r2SCAN+rVV10 run on amorphous Ta2O5 surface with OH at an areal density of 4.7 nm⁻², Hf atom (in C4H12HfN2; bonded to 2 N, and to 3 O of the surface) of the adsorbed product of the step O-H* + O-Hf(NMe2)3* → (O)2Hf(NMe2)2* + HNMe2 (earlier: Hf(NMe2)4 binds at O-H and loses NMe2 as HNMe2), adsorbed at an areal density of 0.79/nm² (remark: one small patch, and a learned potential made the glass; the surface is metastable, as it has a lower form; the product may have lower forms) finished: bond distance R(Hf–N) = 2.02 Å, d_min(Hf_ads–O_surf) = 1.99 Å, max. Hf-O bond length (adsorbate-substrate) = 2.18 Å, perpendicular height above the outermost heavy atom of the adsorbate-free substrate = 0.1 Å